{"compound": "CdS2O7", "space_group": "P212121", "method": "r2SCAN", "calculated least direct gap [eV]": 4.91}
{"compound": "CuLiTe", "space_group": "F-43m", "method": "HSE06", "calculated least direct gap [eV]": 2.20}
{"compound": "TcLiNaO4", "space_group": "Imma", "method": "HSE06", "calculated least direct gap [eV]": 1.39}
{"compound": "Mg7Ca4N8", "space_group": "P3m1", "method": "r2SCAN", "calculated least direct gap [eV]": 1.65}
{"compound": "MgCd3(O2)4", "space_group": "R-3", "method": "r2SCANh", "calculated least direct gap [eV]": 3.49, "density [g/cm³]": 5.86}
{"compound": "TlPaOS2", "space_group": "P4/nmm", "method": "HSE06", "calculated least direct gap [eV]": 0.24}
{"compound": "Pb2(SeO4)F2", "space_group": "C2/c", "method": "HSE06", "calculated least direct gap [eV]": 4.87}
{"compound": "RuLiF6", "space_group": "R-3", "method": "PBE", "calculated least direct gap [eV]": 1.35}